First-principles data

- monoclinic Hf2S2SeTe (Pm), Pm atomic arrangement with 40% mixed pairs: r²SCAN+rVV10 (remark: doubtful: a label or description may not fit the structure that was computed) energy relative to the Pm order with 60% unlike pairs -7.658 meV/atom